Simulation summary

Crystal & Case & Theory & Length of the new H-Mo bond in the product [Å] & Length of the new O-Ge bond in the product [Å] \\
\hline
H-passivated Ge(100)-2×1 with each dimer atom bonded to one H & reaction Ge-H* + MoOCl4 → Ge-(MoOCl4·H)*, 1.28 nm² periodic slab model & r2SCAN+rVV10 & 1.65 & 1.85 \\